compound, space group, system, theory, result
Zn₆SSe₂Te₃, "Amm2, #38", -, GGA-PBEsol, hole mass (harmonic mean over directions) 0.202 m_e; shear modulus (Hill average) 26.64 GPa; Young's modulus (Hill average) 69.34 GPa; highest zone-centre vibration of the computed cell 283.1 cm⁻¹; energy relative to the Pmm2 order 0.549 meV/atom; Poisson's ratio (Hill average) 0.301
Ga₂Al₄P₃Sb₃, "P4̄m2, #115", ordered P4̄m2 structure with 22% unlike-atom pairs, GGA-PBEsol, hole mass (harmonic mean over directions) 0.183 m_e